First-principles data

monoclinic Ta2InTbO8 in P2 was studied in DFT (r2SCAN), where its largest squared coupling factor of the thickness-shear mode equals 45.7 %.

monoclinic VO2F (vanadium dioxyfluoride) in Cc was studied in DFT-PBEsol, where its largest squared coupling factor of the thickness-shear mode equals 38.2 %, its maximum effective transverse piezoelectric coefficient e31,f equals 2.01 C/m² and its highest thin-film figure of merit for energy harvesting (e31,f²/ε) equals 9.1 GPa.

Within r²SCAN+rVV10, NaLi3I4 in Pca21 is found to have a largest squared coupling factor of the thickness-shear mode of 26.6 %, a maximum effective transverse piezoelectric coefficient e31,f of 0.46 C/m² and a highest thin-film figure of merit for energy harvesting (e31,f²/ε) of 3.8 GPa.